First-principles data

compound & space group & theory & result \\
\hline
C11H11FN2OS & P-1, no. 2 & r2SCAN+rVV10 & ΔE_hull 218 meV atom⁻¹; E_coh 4.90 eV atom⁻¹; calculated density 1.50 g/cm³ \\
V3W2Mo3 & Immm, no. 71 & r²SCAN & density of states at the Fermi level with spin-orbit coupling 0.48 per eV per atom \\